DFT results

formula, space group, system, method, remark, result
tetragonal BaSrZr₂O₆, "P4/mmm, no. 123", -, PBEsol, doubtful, orientationally averaged effective hole mass (harmonic average) 1.233 m_0
orthorhombic NbMnB₂, "Amm2, no. 38", ferromagnetic, PBEsol, -, DOS within ~0.4 eV of EF 0.506 states/eV per atom; spin polarisation near the Fermi level 30.07 %; largest local magnetic moment (spin contribution) 1.935 μB
rutile GeO2, P42/mnm, "+2.25% biaxial strain in the (001) plane, other dimensions held", PBE, -, min. optical phonon freq. at Γ (imag. as negative) 164.6 cm^-1
CdMg3S2Se2, P3m1, -, PET-OMAD-S (machine-learned potential), without LO-TO splitting, highest Γ-point phonon frequency 357 cm^-1